{"compound": "monoclinic LiYb2Cl5", "space_group": "C2/c", "method": "r2SCAN shifted to the HSE06 gap", "photon energy hν at the 1 per micron onset of direct absorption [eV]": 4.05, "computed absorption onset energy minus bandgap [eV]": 0.26, "photon energy hν at the 10 per micron onset of direct absorption [eV]": 4.46, "direct-transition absorption coefficient α(589 nm) [per μm]": 0.00, "photovoltaic efficiency limit of a 0.5 μm film from direct optical transitions [%]": 0.0}
{"compound": "rhombohedral PuHBrCl", "space_group": "R3m", "method": "r2SCAN+rVV10 shifted to the HSE06 gap", "photon energy hν at the 1 per micron onset of direct absorption [eV]": 3.24, "computed absorption onset energy minus bandgap [eV]": 0.04, "photon energy hν at the 10 per micron onset of direct absorption [eV]": 3.31, "direct-transition absorption coefficient α(589 nm) [per μm]": 0.00, "photovoltaic efficiency limit of a 0.5 μm film from direct optical transitions [%]": 2.3}